Computed values

When In$_{2}$AlAs$_{2}$Sb (Cm) is calculated with PBEsol0, the theoretical min. direct gap is 1.298 eV.
We ran DFT-HSE06 on the magnesium beryllium zinc selenide MgBeZnSe$_{3}$ (P3m1) (remark: without LO-TO splitting) and found that its highest optical phonon frequency at Γ is 525 cm^-1.
We ran DFT-HSE06 on intermetallic TaIr$_{5}$ (Cmmm) and found that its enthalpy of formation is -0.53 eV atom⁻¹.
We ran rVV10 on Ga$_{4}$Te$_{3}$Se (Pm) (applied [100]–[010] shear of +1.5%) and found that its ΔE vs. the undeformed cell is 0.539 meV per atom and its shear stress component is 0.381 GPa.
We ran GAM on intermetallic Mg$_{3}$Pt$_{6}$CoNi$_{2}$ (C2/m) (remark: doubtful: it relaxed to a cell whose proportions differ from the given one's by over 8%) and found that its net magnetic moment μ is 0.36 μB/atom.
We ran DFT-r2SCAN on In$_{2}$AlBSb$_{4}$ (Amm2) and found that its N(E) within ~0.2 eV of E$_{F}$ is 0.042 states/eV per atom.
We ran DFT-PBEsol on the strontium ruthenium lead oxide SrRuPb$_{2}$O$_{6}$ (R$\bar{3}$) and found that its shear sound speed (polycrystalline) is 2.043 km s⁻¹ and its Θ$_{D}$ (elastic) is 279.8 K.
When TaWAs2 (Imm2) is calculated with DFT-r2SCAN, the bulk elastic modulus is 203 GPa.
We ran DFT (LDA) on intermetallic Hf$_{4}$W (I4/m) and found that its N(E) within ~0.2 eV of E$_{F}$ is 1.207 states/eV per atom.
We ran DFT-HSE06 on In4Au4BiSb3 (P-43m) and found that its elastic constant C$_{11}$ is 91.85 GPa, its elastic constant C$_{12}$ is 63.82 GPa and its elastic constant C$_{44}$ is -10.76 GPa.
We ran CAM-B3LYP on Sc4La3BiO12 (P1) (+2% biaxial strain in the (001) plane, other dimensions held) and found that its theoretical band gap E$_{g}$ is 7.67 eV.
We ran DFT-HSE06 on the tantalum molybdenum oxide Ta$_{3}$MoO$_{6}$ (R3) and found that its theoretical band gap E$_{g}$ is 0.00 eV.
When GeS$_{2}$O$_{8}$ (C2/m) is calculated with rVV10, the atomic volume is 12.8 Å^3/atom.
When GaAl$_{3}$PSb$_{3}$ (Pm) is calculated with DFT-r2SCAN, the mean Sb-site bond distance (CN = 4) is 2.653 Å.
When Ti$_{3}$S$_{4}$Te$_{2}$ (P3m1) (cell parameters taken from Zr$_{3}$S$_{4}$Te$_{2}$) is calculated with DFT (LDA), the theoretical band gap E$_{g}$ is 0.00 eV.
When the indium gallium phosphide InGa$_{2}$P$_{3}$ (I$\bar{4}$m2) ((001)-plane biaxial strain: -2.4%) is calculated with MS1, the theoretical band gap E$_{g}$ is 1.72 eV.